Mg$_6$Y$_2$Zr in P6/mmm, neutral zirconium-on-yttrium antisite, supercell size: 27 atoms, reference: pure elements | MS-B86bl (remark: doubtful: it includes the strain energy of another functional's geometry) | defect formation energy: 0.41 eV
Ba$_2$AlTe$_4$ in P2$_1$/m, neutral tellurium-site vacancy (site 2 of 3), supercell size: 28 atoms, reference: pure elements | hybrid DFT (HSE06) (remark: doubtful: it includes the strain energy of another functional's geometry) | defect formation energy: 2.39 eV
Mg$_5$Rh$_4$In in P4/mmm, neutral magnesium-site vacancy (site 1 of 3), supercell size: 40 atoms, reference: pure elements | optB88-vdW (remark: doubtful: it includes the strain energy of another functional's geometry) | defect formation energy: 3.14 eV
MgHgZn4S6 in P3m1, neutral Mg-on-Zn antisite (site 1 of 4), 36-atom cell, from the pure elements | PBEsol+D3(BJ) (remark: doubtful: it includes the strain energy of another functional's geometry) | defect formation energy: -1.53 eV
Y$_4$RuIr in C2/c, neutral yttrium-site vacancy (4-fold site), supercell size: 24 atoms, reference: pure elements | DFT (LDA) (remark: doubtful: it includes the strain energy of another functional's geometry) | defect formation energy: 2.89 eV
aluminum niobate in F-43m, neutral niobium-site vacancy, supercell size: 24 atoms, reference: pure elements | AM05 (remark: doubtful: it includes the strain energy of another functional's geometry) | defect formation energy: 19.55 eV
Sn$_3$Ge$_7$Si$_2$ in Cm, neutral germanium-site vacancy (site 2 of 7), supercell size: 36 atoms, reference: pure elements | hybrid DFT (HSE06) (remark: doubtful: it includes the strain energy of another functional's geometry) | defect formation energy: 2.13 eV
Y$_2$PdGa in Fm-3m, neutral palladium-on-yttrium antisite, supercell size: 32 atoms, reference: pure elements | r²SCAN+SOC | defect formation energy: 1.06 eV
Zr$_5$Ga$_2$Sb in Fmmm, neutral gallium-site vacancy, supercell size: 32 atoms, reference: pure elements | MACE-MPA-0 (machine-learned potential) | defect formation energy: 2.74 eV
YPdGa$_2$ in Cmcm, neutral yttrium-on-palladium antisite, supercell size: 32 atoms, reference: pure elements | hybrid DFT (HSE06) (remark: doubtful: it includes the strain energy of another functional's geometry) | defect formation energy: 3.38 eV
Mg$_3$Pt$_2$PdGa$_3$ in P31m, neutral gallium-on-platinum antisite, supercell size: 27 atoms, reference: pure elements | hybrid DFT (HSE06) (remark: doubtful: it includes the strain energy of another functional's geometry) | defect formation energy: 1.86 eV
Cu$_6$ZnAl in P-6m2, neutral carbon at an interstitial site, supercell size: 24 atoms, reference: pure elements | DFT (r2SCAN) | defect formation energy: 2.73 eV
Ca$_5$NbN$_4$F$_2$ in Amm2, neutral calcium self-interstitial, supercell size: 36 atoms, reference: pure elements | DFT (r2SCAN) | defect formation energy: 1.85 eV
W$_3$MoSe$_4$Te$_4$ in P-6m2, neutral selenium-site vacancy (next to 3 Mo), supercell size: 48 atoms, reference: pure elements | r²SCAN+rVV10 | defect formation energy: 3.64 eV
Sr$_2$ScZrO$_6$ in P2$_1$/c, neutral strontium-on-scandium antisite, supercell size: 40 atoms, reference: pure elements | SOGGA (remark: doubtful: it includes the strain energy of another functional's geometry) | defect formation energy: 5.64 eV
Ru5Ir in P-62m, neutral Ru-on-Ir antisite, 36-atom cell, Ir-rich | DFT-PBEsol | defect formation energy: 0.21 eV
Mg$_3$MoN$_4$ in C2/m, neutral magnesium-site vacancy (site 2 of 2), supercell size: 48 atoms, reference: pure elements | DFT (r2SCAN) | defect formation energy: 6.50 eV
ZrPd$_6$Zn in P4/mmm, neutral oxygen at an interstitial site, supercell size: 32 atoms, reference: pure elements | hybrid DFT (HSE06) (remark: doubtful: it includes the strain energy of another functional's geometry) | defect formation energy: -0.34 eV
Ag$_3$VSe$_4$ in P-43m, neutral silver self-interstitial, supercell size: 32 atoms, reference: pure elements | DFT-PBEsol | defect formation energy: 0.77 eV
BaSrGeO$_4$ in P2$_1$/m, neutral oxygen-site vacancy (site 3 of 3), supercell size: 28 atoms, reference: pure elements | SevenNet-l3i5 (machine-learned potential) | defect formation energy: 3.99 eV
ordered Ba$_{0.5}$Sr$_{0.5}$Al$_2$ in F-43m, neutral strontium-on-barium antisite, supercell size: 24 atoms, reference: pure elements | vdW-DF2 | defect formation energy: -0.22 eV
Hf3TiC2N2 in C2/m, neutral N interstitial, 48-atom cell, from the pure elements | rev-vdW-DF2 (remark: doubtful: it includes the strain energy of another functional's geometry) | defect formation energy: 2.86 eV
Mg$_4$Pd$_3$ in R-3, neutral palladium-site vacancy, Mg-rich environment, 28 atoms per supercell | DFT (r2SCAN) | defect formation energy: 0.18 eV
Mo$_2$RhPt in P4/mmm, neutral platinum-on-rhodium antisite, supercell size: 32 atoms, reference: pure elements | DFT-PBEsol | defect formation energy: -0.09 eV